Calculated properties

Calculations on BiIn2ScTe6 (Cm) with r2SCAN+D3(BJ) (remark: without LO-TO splitting) yield a top zone-centre optical mode of 222 cm-1.
Calculations on SeO2 (selenium(IV) oxide) (Pmc21) with HSE06+D3 yield a calculated direct gap E_g,dir of 5.549 eV.